Computed values

Compound & Symmetry & Case & Functional & Remark & Result \\
\hline
Ir & Fm-3m & free-standing 3 nm thick (110) film, 22 atomic layers, 300 K, current along [1-10], by projection on atomic spheres & DFT-r2SCAN & - & layer-resolved ballistic conductance fraction (layer 7 from the top) 4.4 %; layer-resolved ballistic conductance fraction (layer 8 from the top) 4.4 %; layer-resolved ballistic conductance fraction (layer 9 from the top) 4.3 %; layer-resolved ballistic conductance fraction (layer 10 from the top) 4.4 %; layer-resolved ballistic conductance fraction (layer 11 from the top) 4.4 % \\
gas-phase DEA reaction CoF4 + e⁻ → CoF3⁻ + F & - & - & B2GP-PLYP-D3(BJ)//ωB97X-D3(BJ) & not checked against measurements; an electronic state is unsure & thermochemical threshold Eth(0 K) -2.23 eV \\
amorphous Al2O3 with 7.2 F per nm² & - & reaction Al(hfac)* + 2 F* → Al vacancy + AlF2(hfac)(g) at a top Al atom (originally bonded to 2 O and 2 F), 1.11 nm² cell & HSE06-D3(BJ)//r²SCAN+rVV10 & not checked against measurements; one patch of a glass that a learned potential made; the surface is metastable, as it has a lower form & energy to desorb the etch product 2.83 eV \\
O3/chlorinated rutile-TiO2(110) (Cl_t 2.6 nm⁻², Cl_br 2.6 nm⁻²) & - & 0.87 intact molecules per nm² & r²SCAN+rVV10 & - & adsorbate net charge from Bader analysis -0.10 e; vacuum-level change caused by the adsorbate -0.24 eV \\
the reaction N2* → 2 N* on Ru(0001) precovered with 11.8 F per nm² & - & 1.02 nm² cell & harmonic transition-state theory on RPBE//rev-vdW-DF2 & the reactant is unbound in this method, so this means little & log₁₀ of the forward rate constant kf (s⁻¹) at 200 °C -31.8; log₁₀ of the forward rate constant kf (s⁻¹) at 300 °C -24.2; log₁₀ of the forward rate constant kf (s⁻¹) at 400 °C -18.9 \\
amorphous InGaZnO4 (cooled at 3 K/ps) & - & O atom (bonded to 1 In, 1 Ga and 2 Zn; 3.47 Å from the defect) at interstitial H (charge -1; as a hydroxyl; nearest metals Ga at 2.4 Å, Ga at 2.5 Å, Zn at 2.5 Å, Ga at 2.8 Å and In at 2.8 Å) & LAK on r²SCAN geometries & such values missed their lab check; a learned potential made the glass; the structure isn't a minimum in HSE06; metals trap two of the electrons, and in HSE06 such forms are almost never as stable as charge +1; includes a lasting rearrangement of the glass & ¹⁷O QCC (C_Q) 3.08 MHz \\
β-Si3N4 & #176 & point defect Ga_{Si}, defect charge -1, conc. 1E20 cm-3, w/o free-carrier scattering, directional avg. & PBEsol (partly with r²SCAN force constants) + T-matrix and Boltzmann transport & the same calculation in r2SCAN missed its lab check on dopants that give free carriers; the defect's scattering is probably a little low; this method makes the pure crystal's conductivity far too high & phonon thermal conductivity at 300 K with defect-induced force-constant changes but no mass difference 117 W/(m·K) \\
e + TaCl4(NC4H8) → NC4H8 + TaCl4+ + 2e (dissociative ionization, gas phase) & - & ligand: pyrrolidino & r²SCAN-D4//ωB97X-D3(BJ) & not checked against measurements & thermochemical threshold Eth(0 K) 10.25 eV \\
ZrCo6Ge6 & P6/mmm & r2SCAN structure & r²SCAN + Boltzmann transport with a constant mean free path & not checked against measurements & transverse ordinary magnetoresistance Δρ/ρ0 (three-axis mean, B × mean free path = 100 T·nm) 1.8 %; transverse ordinary magnetoresistance Δρ/ρ0 (three-axis mean, B × mean free path = 1000 T·nm) 42 %; longitudinal orbital MR (three-axis average, field × mean free path = 100 T nm) 0.61 %; longitudinal orbital MR (three-axis average, field × mean free path = 1000 T nm) 14 % \\
SiH3N(C(CH3)(NCH(CH3)2))(CH(CH3)2)* → SiH2N(C(CH3)(NCH(CH3)2))(CH(CH3)2)* + H* on the Ni/Si-terminated NiSi(111) surface & - & - & rev-vdW-DF2 & not checked against measurements & reaction energy with each species adsorbed separately -1.43 eV \\
BN & F-43m & interstitial B, in its lowest form at each charge & DFT-r2SCAN & not checked against measurements & lowest of the three principal elastic dipole components, charge +1, Fermi level pinned to the VBM (positive = lattice dilation) 19.0 eV; P2 (principal elastic dipole components ordered P1 ≤ P2 ≤ P3, positive = expansive), q = +1, EF = E_VBM 19.0 eV; elastic dipole tensor, max. principal value (q = +1, EF at VBM, > 0 for expansion) 44.7 eV \\
NF3 on the clean bixbyite In2O3(111) surface & - & 0.56 intact molecules per nm² & HSE06-D3//r²SCAN+rVV10 & not checked against measurements; at best metastable, as a reacted form is lower in r2SCAN+rVV10 & adsorption energy E_ads (negative = exothermic) -0.29 eV \\
CaZn2Si2 & I4/mmm & r2SCAN structure & DFT-HSE06 & - & ρλ along the a axis at constant λ 24.5 ×10⁻¹⁶ Ω m²; c-axis ρ₀λ figure of merit in the constant-mean-free-path approximation 33.5 ×10⁻¹⁶ Ω m²; ρλ (constant λ, from direction-averaged σ) 26.9 ×10⁻¹⁶ Ω m² \\
F dopant at the O site of amorphous Ga-Zn-O with cation ratio Ga:Zn = 1:5 & - & in place of an O atom that had two Zn neighbors at 1.88 and 1.90 Å and one Ga neighbor at 1.98 Å & HISS & a learned potential made the glass; not checked against measurements; one site in one model & O vacancy filling energy relative to ½F2 (q = 0 empty, q = +1 filled, EF at the CBM, negative if exothermic) -4.12 eV; O vacancy filling energy relative to ½F2 (q = +2 empty, q = +1 filled, EF at the CBM, negative if exothermic) -5.39 eV \\
SiCl4 adsorbed on amorphous Si2N2O with 1.7 NH2, 3.4 OH and 3.4 NH per nm² & - & coverage 0.85 per nm², intact & HSE06-D3//r²SCAN+rVV10 & not checked against measurements; one small patch, and a learned potential made the glass; the surface is metastable, as it has a lower form & adsorption energy E_ads (negative = exothermic) -0.55 eV \\
rutile-type TiO2 & - & (100) epi layer, imposed strain = 25% of the fully clamped value on IrO2, sp. gr. P42/mnm & HSE06 on r²SCAN+rVV10 geometries & not checked against measurements; its symmetry isn't settled & theoretical Eg 3.4 eV \\